First-principles data

* amorphous InGaZnO4 (cooled at 270 K/ps), O atom (bonded to 1 In and 2 Ga; 3.22 Å from the defect) (the higher in coupling of 2 such) at interstitial H (charge -1; as H on metal; nearest metals Zn at 1.7 Å, In at 1.9 Å, Ga at 2.9 Å, In at 3.1 Å and Ga at 3.5 Å): HSE06 on r²SCAN geometries (remark: such values missed their lab check; a learned potential made the glass; usually not the lowest form at this charge; includes a lasting rearrangement of the glass) ¹⁷O quadrupole coupling constant (C_Q) 5.15 MHz